DFT results

compound, symmetry, system, theory, result
I₄In₂Sr, #12, at a pressure of 2 GPa, r2SCAN+SOC, volume per atom 38.8 Å3/atom
AgBaSbSn, #63, -, rMS-RPBEl, density of states within about 0.2 eV of the Fermi energy 0.353 states/eV per atom